Within r²SCAN, niobium disilicide (space group #180) (C40 crystal, stretched in the [0001] direction, cell otherwise free to relax) (remark: past the first instability in r2SCAN) is found to have a shortest Si-Si distance (among the unstrained crystal's neighbours, at the highest stress) of 2.64 Å, a longest Si-Si distance (among the unstrained crystal's neighbours, at the highest stress) of 2.94 Å, a shortest Nb-Si distance (among the unstrained crystal's neighbours, at the highest stress) of 2.68 Å and a longest Nb-Si distance (among the unstrained crystal's neighbours, at the highest stress) of 2.96 Å.